Calculated properties

vdW-DF predicts that Pb₂Cl₅F (I4mm) (remark: doubtful: it relaxed to a cell whose proportions differ from the given one's by over 8%) has a direction-averaged hole mass m_h (harmonic mean) of 2.016 mₑ, a highest Γ-point phonon frequency of the simulation cell of 339.3 cm^-1 and a mixing enthalpy with respect to Fm3̄m PbF₃ and Fm3̄m PbCl₃ of -45.45 meV/atom.
PBEsol+D3(BJ) predicts that Li₂ZnSnTe₄ (I4̄2m) has a direction-averaged hole mass m_h (harmonic mean) of 0.286 mₑ.